Pd3 Pt1 W2 (Pmm2, #25) by r2SCAN meta-GGA → states at Fermi level with spin-orbit coupling 0.53 per eV per atom
Hf2 Mn1 Ni3 (P63/mmc, #194) by r2SCAN meta-GGA → states at Fermi level with spin-orbit coupling 0.73 per eV per atom, cohesive energy with spin-orbit coupling 5.23 eV/atom
C3 N3 Sb2 Ti8 (P-3m1, #164) by r2SCAN meta-GGA → states at Fermi level with spin-orbit coupling 0.52 per eV per atom
Bi1 La3 O1 P1 (P21/m, #11) by r2SCAN+rVV10 → states at Fermi level with spin-orbit coupling 0.43 per eV per atom
Co4 Ge2 Hf3 Si2 (Immm, #71) by r2SCAN meta-GGA → states at Fermi level with spin-orbit coupling 0.41 per eV per atom
Ca3 Ge4 Pt2 (C2/m, #12) by r2SCAN meta-GGA → states at Fermi level with spin-orbit coupling 0.37 per eV per atom
Ag3Au4Ga (Immm) by r2SCAN meta-GGA → states at Fermi level with spin-orbit coupling 0.28 per eV per atom
Pt1 Sn1 (Pnma, #62) by r2SCAN meta-GGA → states at Fermi level with spin-orbit coupling 0.23 per eV per atom
SrIrGe (P63/mmc) by r2SCAN meta-GGA → states at Fermi level with spin-orbit coupling 0.69 per eV per atom
ThFe2Si2 (I4/mmm) by r2SCAN meta-GGA → states at Fermi level with spin-orbit coupling 0.48 per eV per atom
Ga3 Sn4 (C2/m, #12) by r2SCAN meta-GGA → states at Fermi level with spin-orbit coupling 0.45 per eV per atom
Au1 Rh1 Sr3 (P21/c, #14) by r2SCAN meta-GGA → states at Fermi level with spin-orbit coupling 0.42 per eV per atom
Au1 Ni2 Sc5 (I4/mcm, #140) by r2SCAN meta-GGA → states at Fermi level with spin-orbit coupling 0.94 per eV per atom
Ga16 Ir3 Y4 (P4/mmm, #123) by r2SCAN meta-GGA → states at Fermi level with spin-orbit coupling 0.14 per eV per atom
Ga1 Pd2 Pt8 (C2/m, #12) by r2SCAN meta-GGA → states at Fermi level with spin-orbit coupling 1.07 per eV per atom
Pt6SnBi (P4/mmm) by r2SCAN meta-GGA → states at Fermi level with spin-orbit coupling 0.55 per eV per atom
HfCoRuIn (F-43m) by r2SCAN meta-GGA → states at Fermi level with spin-orbit coupling 0.11 per eV per atom
SrGaTeO6 (P-31c) by r2SCAN meta-GGA → states at Fermi level with spin-orbit coupling 0.86 per eV per atom
Au6 Sb2 Sn1 (Fdd2, #43) by r2SCAN meta-GGA → states at Fermi level with spin-orbit coupling 0.33 per eV per atom
Ge2 Ir2 Nd1 (P4/nmm, #129) by r2SCAN meta-GGA → states at Fermi level with spin-orbit coupling 0.49 per eV per atom
Fe1 Pt1 Rh2 (Pmm2, #25) by r2SCAN meta-GGA → states at Fermi level with spin-orbit coupling 1.13 per eV per atom, cohesive energy with spin-orbit coupling 5.19 eV/atom
Sr3Fe2HfO9 (P-3m1) by r2SCAN+U → states at Fermi level with spin-orbit coupling 0.06 per eV per atom
Y4MgIr (F-43m) by r2SCAN meta-GGA → states at Fermi level with spin-orbit coupling 0.96 per eV per atom, cohesive energy with spin-orbit coupling 4.51 eV/atom
Fe1 Sb2 Sc3 Zr3 (P-62m, #189) by r2SCAN meta-GGA → states at Fermi level with spin-orbit coupling 0.66 per eV per atom
Au2 Ni1 Pd5 (Pbam, #55) by r2SCAN meta-GGA → states at Fermi level with spin-orbit coupling 0.67 per eV per atom
Ce3 N6 Pa1 Th2 (C2/m, #12) by r2SCAN meta-GGA → states at Fermi level with spin-orbit coupling 0.58 per eV per atom
Au4 Mg1 Sc2 Zn1 (R-3m, #166) by r2SCAN meta-GGA → states at Fermi level with spin-orbit coupling 0.45 per eV per atom
Os1 Pa1 Sn1 (P-62m, #189) by r2SCAN meta-GGA → states at Fermi level with spin-orbit coupling 0.45 per eV per atom
Si1 Te1 Y2 (R-3m, #166) by r2SCAN+rVV10 → states at Fermi level with spin-orbit coupling 0.12 per eV per atom
Pt2 Ru1 Y3 (Cmmm, #65) by r2SCAN meta-GGA → states at Fermi level with spin-orbit coupling 0.47 per eV per atom, cohesive energy with spin-orbit coupling 5.73 eV/atom
Ag1 Au2 Ga2 Sc1 (P-3m1, #164) by r2SCAN meta-GGA → states at Fermi level with spin-orbit coupling 0.47 per eV per atom
Au3 Sc1 Y2 (P4/mmm, #123) by r2SCAN meta-GGA → states at Fermi level with spin-orbit coupling 0.56 per eV per atom